Compound; Symmetry; Case; Functional; Result
AuPt2Mg3; #123; V(Pt)^{0} center, 54-atom supercell, elemental reference states; PET-OMat-S (machine-learned potential); defect formation enthalpy ΔHf 1.83 eV
CaY2Pd; P4/mmm; (110) surface, 5.0 Å film; DFT-HSE06; electronic DOS in a window of about ±0.2 eV centered on the Fermi energy 0.806 states/eV per atom